Simulation summary

Formula  Space group  Functional  Enthalpy of formation [eV/atom]  observed
orthorhombic B15 Na1  Imma  revPBE  -0.1  -
wurtzite CdSe  P63mc  HSE06+D3  -0.7  formation enthalpy -136.4 kJ/mol
Ta4AlC3 MAX phase  -  r²SCAN  -0.6  -
orthorhombic B3 Ba5 F1 O9  Pnma  optB86b-vdW  -3.1  -
vacancy-ordered double perovskite Rb2SnBr6  Fm-3m  r2SCAN, corrected for spin-orbit coupling  -1.4  -
Mo2S3  P21/m  r2SCAN+D4  -0.8  formation enthalpy -427 kJ/mol (298 K)
stannite Cu2ZnGeSe4  I-42m  PBE+D3  -0.3  -
rhombohedral B1 K1 O2  R-3c  HSE06  -2.4  formation enthalpy -981.6 kJ/mol (298.15 K)